Simulation summary

| formula | symmetry | case | theory | result |
|---|---|---|---|---|
| SnGeTiSiO8 | I-4m2, tetragonal | at 10 GPa | GGA-PBEsol | lattice constant a 6.263 Å; c 6.265 Å; mass per unit volume 5.342 g/cc; mean NN distance 1.750 Å; average Sn-site bond length (4 nearest neighbors) 1.951 Å |
| GeBiSb3Te7 | P3m1, trigonal | +3% biaxial strain in the (0001) plane | rev-vdW-DF2 | (0001) out-of-plane strain -3.206 % |